First-principles data

crystal; symmetry; system; method; remark; result
defect chalcopyrite ZnGa2Te4; #82; substitutional Nd on the Zn site (Nd(Zn)); r2SCAN+rVV10 with HSE06 band edges; -; "N_unpaired (excluding 4f, q = +1) 0.00; N_unpaired (excluding 4f, q = 0) 1; N_unpaired (excluding 4f, q = -1) 0.00"
KTaP2O6(P2O7); P212121; Tm on K's site; r2SCAN with HSE06 band edges; further charges may be stable; "N_unpaired (excluding 4f, q = +2) 0.00; N_unpaired (excluding 4f, q = +1) 1"